Calculated properties

A (01-12) slab of Ta6C3N (#146) was studied in r²SCAN+rVV10, where its E_surf equals 2.95 J/m2. A (102) slab of T2-Nb5SiB2 was studied in DFT-r2SCAN, where its E_surf equals 2.79 J/m2. The (12-32) surface of Sr3CaSi8 (R32) was studied in DFT-r2SCAN, where its E_surf equals 0.85 J/m2. The (31-2) surface of Fe8Co2Si (C2/m) was studied in DFT-r2SCAN, where its E_surf equals 2.49 J/m2. Within r²SCAN+rVV10, a (21-30) slab of ordered Ba1.5Sr1.5BiN (#194) (remark: may be polar) is found to have an E_surf of 0.80 J/m2. Within DFT-r2SCAN, a (131) slab of TaHf5C6 (#12) is found to have an E_surf of 1.79 J/m2. Within DFT-r2SCAN, the (01-14) surface of Rh2Ag (P-3m1) is found to have an E_surf of 1.77 J/m2. Within DFT-r2SCAN, the (101) surface of BaSi2B2O8 (Pnma) is found to have an E_surf of 0.84 J/m2. A (21-30) slab of AuYS2 (#194) was studied in DFT-r2SCAN, where its E_surf equals 0.56 J/m2. Within DFT-r2SCAN, a (120) slab of ordered K0.8Na0.2TaO3 (#25) is found to have an E_surf of 1.12 J/m2. Within DFT-r2SCAN, a (102) slab of NiCa3Li (#11) (no spin) is found to have an E_surf of 0.50 J/m2. Within DFT-r2SCAN, a (021) slab of Ni3Ca2Si5 (#72) (no spin) is found to have an E_surf of 1.32 J/m2. Within DFT-r2SCAN, a (10-10) slab of Rh6TmSi4 (#187) is found to have an E_surf of 2.31 J/m2. Within r²SCAN+rVV10, a (11-20) slab of ordered Cd0.8Zn0.2Se (#160) is found to have an E_surf of 0.45 J/m2. Within DFT-r2SCAN, a (211) slab of RuU2C2 (#139) is found to have an E_surf of 1.91 J/m2. Within r²SCAN+rVV10, a (11-22) slab of BiAcLi (#187) is found to have an E_surf of 0.93 J/m2. Within r²SCAN+rVV10, a (001) slab of As2S3O12 (#14) is found to have an E_surf of 0.20 J/m2. A (10-10) slab of Pb3CuHf5 (#193) was studied in DFT-r2SCAN, where its E_surf equals 1.25 J/m2. Within DFT-r2SCAN, a (112) slab of AlPdCaSi2 (#119) is found to have an E_surf of 1.08 J/m2. A (100) slab of half-Heusler SnCuMg was studied in DFT-r2SCAN, where its E_surf equals 1.12 J/m2. Within DFT-r2SCAN, a (100) slab of orthorhombic molybdenum digermanide is found to have an E_surf of 1.92 J/m2. Within r²SCAN+rVV10, the (011) surface of RbCuBr2 (Cmcm) is found to have an E_surf of 0.24 J/m2. Within DFT-r2SCAN, the (111) surface of K3Tl3Bi2 (Cmcm) (remark: perhaps lowered by a distortion) is found to have an E_surf of 0.18 J/m2. Within DFT-r2SCAN, a (30-2) slab of SiTeS (#2) is found to have an E_surf of 0.05 J/m2.